First-principles data

Task: estimate the HISS result for hydrogen interstitial close to the amorphous Al2O3/amorphous In3GaZn2O8 interface (0.2 Å inside a-Al2O3 from interface 2, coordinated by 1 O (q = +1) or 1 Ga (q = -1)) (remark: one site in one model; one charge is only metastable; the H stays a proton, with its electrons on the stack's own atoms; the same calculation in HSE06 missed its lab check).
Answer: trap energy ET − EV for the +1/0 transition, with respect to the a-In3GaZn2O8 valence band 5.38 eV

Q: What does HISS give for V_O with 2 added H near the a-HfO2/a-In3GaZn2O8 interface (2.9 Å from interface 1 on the amorphous In3GaZn2O8 side) (remark: one site in one model; the glass itself may hold the carrier; the passivant doesn't stay bonded at the defect; includes a wider rearrangement of the stack; the same calculation in HSE06 missed its lab check)?
A: The trap energy ET − EV for the +4/+2 transition, with respect to the a-In3GaZn2O8 valence band is 2.41 eV.